First-principles data

Q: What does DFT-r2SCAN give for the (100) surface of GdTl [P4/mmm] (ending in half a plane of Gd over Tl)?
A: The surface energy is 1.11 J/m2.

Q: What does r2SCAN with HSE06 band edges give for S(i) in olivine-type magnesium thioaluminate?
A: The unpaired electrons (charge +2) is 0.00, the unpaired electrons (charge +1) is 1, the unpaired electrons (charge 0) is 0.00 and the unpaired electrons (charge -2) is 0.00.

Task: estimate the DFT-r2SCAN result for v(O)^0 in lithium orthogermanate [No. 63] (site 8g at 0.2 0.54 0.25, O-rich).
Answer: unrelaxed formation energy 5.31 eV and change of net moment 0.0 μB

Task: estimate the DFT-r2SCAN result for the (11-1) face of CuInSeS [No. 9] (top layer Se, then In, from the bulk band edges).
Answer: ionization energy 5.13 eV